{"compound": "rhombohedral Ag2NbO6Ta", "space_group": "R3, no. 146", "method": "r2SCAN with independent particles and HSE06's gap, where absorption reaches 1 per μm", "remark": "by direct transitions alone, 0.08 eV above the indirect gap", "optical absorption edge taken at α = 1 μm⁻¹ [eV]": 3.67}